DFT results

calcium nitride (Ca3N2) in P-3m1, no. 164, (10-11) facet, 14.8 Å film by HSE06 -> calculated electronic band gap 1.58 eV; vs expt.: bulk Ca3N2 (α, anti-bixbyite, Ia-3): band gap 1.55 eV
InGa5Se2S4 in Cm, no. 8, sheet, 1 layer by LAK -> calculated electronic band gap 2.91 eV
Ta2VRh3Ni6 in C2/m, no. 12 by GGA-PBEsol -> calculated electronic band gap 0.00 eV
ordered RbNaCuSb0.5P0.5 in Pm, no. 6 by HSE06 -> calculated electronic band gap 0.86 eV
HfTiZr2Co2Si4 in C222 by HSE06 -> calculated electronic band gap 0.00 eV
CuBiS2 in Fdd2, no. 43, (100) facet, 3.8 Å film by HSE06 -> calculated electronic band gap 2.20 eV; vs expt.: bulk CuBiS2 (Pnma): band gap 1.65 eV (approximate value)
Zr2V3Ir in R-3m, no. 166 by HSEsol -> calculated electronic band gap 0.00 eV
NbIr8 in I4/mmm, no. 139, (110) facet, 11.6 Å film by GGA-PBEsol -> calculated electronic band gap 0.00 eV
Ba3Pd7In2 in C2/m, no. 12 by HSE06 -> calculated electronic band gap 0.00 eV
FeNi4, (100) film, about 7 Å thick ({211} on the underlying cubic axes) by GGA-PBEsol -> calculated electronic band gap 0.00 eV
Ti4CoAg in P4/mmm, no. 123 by HSE06 -> calculated electronic band gap 0.00 eV
AgAu3O6 in P1, no. 1 by HSE06 -> calculated electronic band gap 2.00 eV
ordered In0.25Al0.75P0.5Sb0.5 in P3m1, no. 156, (11-20) facet, 6.3 Å film by HSE06 -> calculated electronic band gap 1.26 eV
BaAg2GeS4 in I222 by HSE06 -> calculated electronic band gap 1.67 eV; vs expt.: BaAg2GeS4 (tetragonal, I-42m): band gap 2.12 eV
YScSi3Ge3 in C2/m, no. 12 by r²SCAN -> calculated electronic band gap 0.00 eV
MgZnBi in C2/m, sheet, 2 layers by HSE06+D3(BJ) -> calculated electronic band gap 0.00 eV
NiCu2Al in I4/mmm, no. 139, (100) facet, 7.0 Å film by GGA-PBEsol -> calculated electronic band gap 0.00 eV
BeZn2S3 in Imm2, no. 44, (010) facet, 11.0 Å film by HSE06 -> calculated electronic band gap 4.03 eV
ZrTiFe4Zn40 in F-43m by r²SCAN -> calculated electronic band gap 0.00 eV
SrAg2GeSi in I4mm, no. 107, (100) facet, 6.6 Å film by HISS -> calculated electronic band gap 0.00 eV
NbWS3Se in P21/m by LDA -> calculated electronic band gap 0.00 eV
La3BiSe2 in P-3m1, no. 164 by GGA-PBEsol -> calculated electronic band gap 0.00 eV
Ca2HgO3 in Immm by r2SCAN50 -> calculated electronic band gap 4.61 eV
Ba2PN3 in Cmcm, no. 63, (110) facet, 10.9 Å film by HSE06 -> calculated electronic band gap 1.53 eV